First-principles data

| Crystal | Space group | Theory | Remark | net spin moment [μB/atom] |
|---|---|---|---|---|
| RbAgCuF6 | C2/c | r2SCAN+rVV10 | - | 0.00 |
| Li3AcI6 | C2 | r2SCAN+rVV10 | - | 0.00 |
| Ti4Ga | I4/m | PBE | - | 0.00 |
| CsVTe2 | C2/m | r2SCAN+rVV10 | the magnetic order is undecided | 0.00 |
| Pt4Se3Cl2 | C2/c | r2SCAN+rVV10 | - | 0.00 |
| Y2Co5B4 | Fmmm | r2SCAN | - | 0.04 |
| Cr2CF2 | R3m | r2SCAN+rVV10 | - | 0.00 |
| GdMoC2 | P6_3/mmc | LDA | - | 0.00 |
| ScCoAl | Cmcm | PBE | - | 0.00 |
| YCo4P2 | P42/mnm | r2SCAN | the magnetic order is undecided | 0.80 |
| NH4VCl3 | P-3 | r2SCAN+rVV10 | - | 0.00 |
| Mn4TiS8 | C2/m | PBEsol | - | 0.00 |
| Al(OH)3 | P31m | r2SCAN+rVV10 | - | 0.00 |
| FrPb2FeO6 | Pm | r2SCAN+U | - | 0.00 |
| AlOCl | Pmmn | r2SCAN+rVV10 | - | 0.00 |
| MnIrSi | Pnma | r2SCAN | - | 0.00 |